Computed values

compound; system; method; remark; overall barrier height including desorption, max(Ej − Ei) over all states i and later states j [eV]
hydroxylated monoclinic HfO₂(-111), with 2.3 terminal OH, 2.3 bridging OH and 2.3 H₂O per nm²; reaction O-H* + Hf(NEtMe)4 → O-Hf(NEtMe)3* + HNEtMe (first ligand exchange), 1.31 nm² cell; rev-vdW-DF2//r2SCAN+rVV10; "r2SCAN+rVV10 missed its lab check on barriers; other bonds change too; the path ends above the lowest product, and the step's own rise may be far lower"; 0.81